DFT results

According to r²SCAN, KSbTe2 (space group R3m) has a hole conductivity effective mass (directional harmonic mean) of 0.812 m0.

According to HSE06, B2 CoAl (remark: doubtful) has a calculated band-gap energy of 0.00 eV. Experiment gives it a band gap of 0 eV (metallic, no gap).

At the r²SCAN level, orthorhombic AlTa3Zr2 (space group Cmmm, No. 65) shows a volume per atom of 19.1 Å³/atom.

At the PET-OMat-S (machine-learned potential) level, tetragonal TlCuGeS4 (space group I-4, No. 82) shows a bulk modulus of 33 GPa.

At the SevenNet-l3i5+D3(BJ) (machine-learned potential) level, tetragonal PGaO2S (space group P4mm, No. 99) shows a volume per atom of 14.3 Å³/atom.

According to r²SCAN+rVV10, monoclinic GaInSc2S6 (space group Pm, No. 6) has a calculated band-gap energy of 2.02 eV.

According to AM05, tetragonal BiCa4K4As3 (space group I4mm, No. 107) (remark: doubtful: it includes the strain energy of another functional's geometry) has an E_f of -0.85 eV/atom.

According to r²SCAN, orthorhombic Ga5Hf3 (space group Pmmm, No. 47) has a softest optical mode frequency at q = 0 (negative if unstable) of 85.35 cm^-1.

At the PET-OMat-S (machine-learned potential) level, trigonal Gd3Te2Se (space group P-3m1, No. 164) (remark: not the ground state) shows a softest optical mode frequency at q = 0 (negative if unstable) of 66.20 cm^-1.

According to r²SCAN+rVV10, tetragonal AgMgP (space group P4/nmm, No. 129) has a volume per atom of 17.5 Å³/atom.

At the PBEsol level, orthorhombic Nb2ZrC2 (space group Immm, No. 71) shows an E_f of -0.72 eV/atom.

According to optB88-vdW, CdI2-type SiS2 (space group P-3m1) has a calculated Eg (direct) of 1.986 eV.

According to PBEsol, tetragonal ZnPd2Ti (space group I4/mmm, No. 139) has a bulk modulus of 179 GPa.

At the OFR2 level, tetragonal ZnAgHf (space group P4/nmm, No. 129) shows a volume per atom of 17.3 Å³/atom.

According to r²SCAN, tetragonal LiPt2Ru (space group P4/mmm, No. 123) has a volume per atom of 14.2 Å³/atom.

At the vdW-DF2 level, Ar (space group Pm-3n) (remark: doubtful: the pseudopotential, basis or grid may have caused an error; without LO-TO splitting) shows a highest phonon wavenumber at q = 0 (without LO–TO splitting) of 117 cm^-1.